## BaCaZr2O6 [P4/mmm]
PET-OMAD-S (machine-learned potential) results
E − E(Amm2): 21.51 meV/atom

## NbSSe [#156]
GFN1-xTB (tight binding) results
mean atomic volume: 16.3 Å³ per atom

## ordered Hg0.5Zn0.5S [#156], +1.6% [0001] uniaxial strain
GW (G0W0@PBE) results
calculated smallest valence-to-conduction band gap at the same k-point: 0.825 eV

## Cs3AgO [P63/mmc], -3% biaxial strain in the (10-10) plane
DFT (LDA) results
hole effective mass mh* harmonically averaged over directions: 5.002 m_e
total energy per atom referenced to zero strain: 6.906 meV/atom
mean in-plane stress σ∥ (positive = tensile): -1.117 GPa